DFT results

monoclinic ordered In0.5Ga0.25Al0.25As (Cm, no. 8) (applied [100]–[010] shear of +1.5%) was studied in PBE, where its average nearest-neighbor distance ⟨d_NN⟩ equals 2.532 Å, its d_min(In–first shell) equals 2.646 Å and its d_max from In to its first coordination shell equals 2.679 Å.